{"formula": "Fe4 Sc1 Ta1", "sg": "F-43m", "case": "neutral vacancy on the Sc sublattice, supercell of 24 atoms", "xc": "PBEsol+DMFT", "maximum PM-phase persistent d-shell moment [Bohr magnetons]": 1.171, "largest equal-time local magnetic moment of any d shell [Bohr magnetons]": 2.114}
{"formula": "Cs1 Gd1 Mn1 Se3", "sg": "Cmcm", "xc": "PBEsol+DMFT", "remark": "not the ground state", "maximum PM-phase persistent d-shell moment [Bohr magnetons]": 4.715, "largest equal-time local magnetic moment of any d shell [Bohr magnetons]": 4.746}
{"formula": "CsCl-type TiRu", "xc": "PBEsol+DMFT", "maximum PM-phase persistent d-shell moment [Bohr magnetons]": 0.049, "largest equal-time local magnetic moment of any d shell [Bohr magnetons]": 1.555}
{"formula": "Cr3 Ga1 Mg2 S8", "sg": "R-3m", "case": "neutral Mg antisite on the Cr site, supercell of 28 atoms", "xc": "PBEsol+DMFT", "remark": "not the ground state", "maximum PM-phase persistent d-shell moment [Bohr magnetons]": 3.097, "largest equal-time local magnetic moment of any d shell [Bohr magnetons]": 3.312}
{"formula": "C3 Cr1 Mo1 W1", "sg": "P-6", "xc": "PBEsol+DMFT", "maximum PM-phase persistent d-shell moment [Bohr magnetons]": 0.090, "largest equal-time local magnetic moment of any d shell [Bohr magnetons]": 1.848}
{"formula": "TiCoPtGa", "sg": "R3m", "xc": "PBEsol+DMFT", "maximum PM-phase persistent d-shell moment [Bohr magnetons]": 1.269, "largest equal-time local magnetic moment of any d shell [Bohr magnetons]": 1.672}
{"formula": "B1 Fe1", "sg": "Cmcm", "case": "Mg substituting for Fe, site fraction 1/12", "xc": "PBEsol+DMFT", "maximum PM-phase persistent d-shell moment [Bohr magnetons]": 0.778, "largest equal-time local magnetic moment of any d shell [Bohr magnetons]": 1.821}
{"formula": "W3VS4Se4", "sg": "P3m1", "xc": "PBEsol+DMFT", "maximum PM-phase persistent d-shell moment [Bohr magnetons]": 0.528, "largest equal-time local magnetic moment of any d shell [Bohr magnetons]": 1.848}
{"formula": "B3 Ru2", "sg": "P6_3/mmc", "case": "Pd substituting for Ru, 25% Pd doping", "xc": "PBEsol+DMFT", "maximum PM-phase persistent d-shell moment [Bohr magnetons]": 0.072, "largest equal-time local magnetic moment of any d shell [Bohr magnetons]": 1.527}
{"formula": "Ba2 La1 O6 Ru1", "sg": "R-3", "case": "Al substituting for Ru, site fraction 1/4", "xc": "PBEsol+DMFT", "remark": "not the ground state", "maximum PM-phase persistent d-shell moment [Bohr magnetons]": 1.895, "largest equal-time local magnetic moment of any d shell [Bohr magnetons]": 2.366}
{"formula": "Ca3 Cr1 N3", "sg": "Cmcm", "case": "(001) surface plane, slab thickness = 10.0 Å", "xc": "PBEsol+DMFT", "maximum PM-phase persistent d-shell moment [Bohr magnetons]": 1.661, "largest equal-time local magnetic moment of any d shell [Bohr magnetons]": 2.259}
{"formula": "Co1 Fe1 Ni1 Pd1", "sg": "P4mm", "case": "(110) surface plane, slab thickness = 3.6 Å", "xc": "PBEsol+DMFT", "maximum PM-phase persistent d-shell moment [Bohr magnetons]": 2.831, "largest equal-time local magnetic moment of any d shell [Bohr magnetons]": 2.956}
{"formula": "Nb8 Rh1", "sg": "I4/mmm", "case": "(110) surface plane, slab thickness = 13.7 Å", "xc": "PBEsol+DMFT", "maximum PM-phase persistent d-shell moment [Bohr magnetons]": 0.146, "largest equal-time local magnetic moment of any d shell [Bohr magnetons]": 1.775, "m*/m_band": 1.119}
{"formula": "Rb2NbBr2I4", "sg": "C2/m", "xc": "PBEsol+DMFT", "maximum PM-phase persistent d-shell moment [Bohr magnetons]": 0.986, "largest equal-time local magnetic moment of any d shell [Bohr magnetons]": 1.725}
{"formula": "Ag1 Cl6 Cr1 Rb2", "sg": "Fm-3m", "xc": "PBEsol+DMFT", "maximum PM-phase persistent d-shell moment [Bohr magnetons]": 3.120, "largest equal-time local magnetic moment of any d shell [Bohr magnetons]": 3.281}
{"formula": "FeRh2Se4", "sg": "P-1", "case": "Cr substituting for Fe, 1 in 4", "xc": "PBEsol+DMFT", "maximum PM-phase persistent d-shell moment [Bohr magnetons]": 3.036, "largest equal-time local magnetic moment of any d shell [Bohr magnetons]": 3.330}
{"formula": "ZrNbNi2Ge4", "sg": "P4mm", "case": "neutral Ge vacancy (site 1 of 3), 32-atom cell", "xc": "PBEsol+DMFT", "maximum PM-phase persistent d-shell moment [Bohr magnetons]": 0.140, "largest equal-time local magnetic moment of any d shell [Bohr magnetons]": 1.755}
{"formula": "TiCo3", "sg": "P63/mmc", "case": "(0001) surface, 6.2 Å film", "xc": "PBEsol+DMFT", "maximum PM-phase persistent d-shell moment [Bohr magnetons]": 0.523, "largest equal-time local magnetic moment of any d shell [Bohr magnetons]": 1.627, "m*/m_band": 1.792}
{"formula": "karelianite (V2O3)", "xc": "PBEsol+DMFT", "maximum PM-phase persistent d-shell moment [Bohr magnetons]": 1.612, "largest equal-time local magnetic moment of any d shell [Bohr magnetons]": 2.057}
{"formula": "Fe3 Ni2", "sg": "Pmna", "case": "(100) surface plane, slab thickness = 4.0 Å", "xc": "PBEsol+DMFT", "maximum PM-phase persistent d-shell moment [Bohr magnetons]": 2.449, "largest equal-time local magnetic moment of any d shell [Bohr magnetons]": 2.710}
{"formula": "Ni2 Pt1", "case": "(010) slab, thickness of about 11 Å, with substitution of the outermost Ni by Fe", "xc": "PBEsol+DMFT", "maximum PM-phase persistent d-shell moment [Bohr magnetons]": 2.869, "largest equal-time local magnetic moment of any d shell [Bohr magnetons]": 2.999}
{"formula": "Ca2 Cu1 N2", "sg": "I4/mmm", "case": "neutral vacancy on the Ca sublattice, supercell of 25 atoms", "xc": "PBEsol+DMFT", "maximum PM-phase persistent d-shell moment [Bohr magnetons]": 0.024, "largest equal-time local magnetic moment of any d shell [Bohr magnetons]": 0.449}
{"formula": "Au1 Cs2 O4 Pd1", "sg": "Amm2", "xc": "PBEsol+DMFT", "maximum PM-phase persistent d-shell moment [Bohr magnetons]": 0.931, "largest equal-time local magnetic moment of any d shell [Bohr magnetons]": 1.254}
{"formula": "Ga1 S1", "sg": "R-3m", "case": "Ti substituting for Ga, 7.14% Ti doping", "xc": "PBEsol+DMFT", "maximum PM-phase persistent d-shell moment [Bohr magnetons]": 0.979, "largest equal-time local magnetic moment of any d shell [Bohr magnetons]": 1.530}
{"formula": "Hf2 Ni12 P7", "sg": "P-6", "xc": "PBEsol+DMFT", "maximum PM-phase persistent d-shell moment [Bohr magnetons]": 0.043, "largest equal-time local magnetic moment of any d shell [Bohr magnetons]": 1.000}
{"formula": "L12 CoNi3", "xc": "PBEsol+DMFT", "maximum PM-phase persistent d-shell moment [Bohr magnetons]": 1.409, "largest equal-time local magnetic moment of any d shell [Bohr magnetons]": 1.792, "m*/m_band": 3.131}
{"formula": "Sc3CoIn2", "sg": "P4/mmm", "xc": "PBEsol+DMFT", "maximum PM-phase persistent d-shell moment [Bohr magnetons]": 0.610, "largest equal-time local magnetic moment of any d shell [Bohr magnetons]": 1.512}
{"formula": "Au1 Mn1 Zn2", "sg": "I-4m2", "case": "neutral vacancy on the Au sublattice, supercell of 32 atoms", "xc": "PBEsol+DMFT", "maximum PM-phase persistent d-shell moment [Bohr magnetons]": 3.349, "largest equal-time local magnetic moment of any d shell [Bohr magnetons]": 3.488}
{"formula": "Mn2Rh3Si", "sg": "Cmmm", "xc": "PBEsol+DMFT", "maximum PM-phase persistent d-shell moment [Bohr magnetons]": 3.954, "largest equal-time local magnetic moment of any d shell [Bohr magnetons]": 4.056}
{"formula": "Mo3 Nb1 S4 Se4", "sg": "P-6m2", "case": "neutral S antisite on the Se site (next to 3 Mo), supercell of 36 atoms", "xc": "PBEsol+DMFT", "maximum PM-phase persistent d-shell moment [Bohr magnetons]": 0.222, "largest equal-time local magnetic moment of any d shell [Bohr magnetons]": 1.747}
{"formula": "MnPd4", "sg": "I4/m", "case": "(110) surface, 8.6 Å film", "xc": "PBEsol+DMFT", "remark": "not the ground state", "maximum PM-phase persistent d-shell moment [Bohr magnetons]": 4.186, "largest equal-time local magnetic moment of any d shell [Bohr magnetons]": 4.254}
{"formula": "Al3 Co3 Si1", "sg": "R-3m", "xc": "PBEsol+DMFT", "maximum PM-phase persistent d-shell moment [Bohr magnetons]": 0.235, "largest equal-time local magnetic moment of any d shell [Bohr magnetons]": 1.310}